Simulation summary

RbKO in P42/mmc, tetragonal by B3LYP → calculated electronic band gap 3.1 eV
BeCd2ZnSe4 in R3m, on the lattice of BeCd2ZnS4 by HISS+SOC → calculated electronic band gap 2.5 eV
InAl2P3 in Immm, on the lattice of GaAl2P3 by HSE03 → calculated electronic band gap 0.0 eV
ScHfNO2 in I212121, orthorhombic by HSE → calculated electronic band gap 3.6 eV
Ba3ZnN2O in P4/mmm, tetragonal by HLE17 → calculated electronic band gap 1.2 eV
monoclinic hafnium oxide, shear strain of +3.38% between the [001] and [010] directions by BLYP → calculated electronic band gap 4.2 eV [measured: unstrained HfO2 (monoclinic, P21/c): band gap = 5.7 eV]
HfIrCu in Cmcm, orthorhombic, (010)-plane biaxial strain: -2.25% by SCAN+rVV10 → calculated electronic band gap 0.0 eV
Pb3SeTe2 in Immm, orthorhombic, fixed Ba3SeTe2 cell by rev-vdW-DF2 → calculated electronic band gap 0.7 eV
Ga3B4P7 in R3m, on the lattice of Ga3B4As7 by HSE → calculated electronic band gap 1.5 eV
ordered In0.25Ga0.75As in Pm, monoclinic by r2SCAN+SOC → calculated electronic band gap 0.3 eV [measured: In0.25Ga0.75As (alloy, F-43m): band gap = 1.18 eV (film, strained on GaAs, optical measurement)]
K6OPo2 in P-3m1, trigonal by rev-vdW-DF2 → calculated electronic band gap 1.1 eV
hexagonal cadmium selenide, shear strain of +2.25% between the [1-100] and [0001] directions by r2SCANh → calculated electronic band gap 1.6 eV [measured: unstrained CdSe (wurtzite, P63mc): band gap = 1.75 eV (298 K)]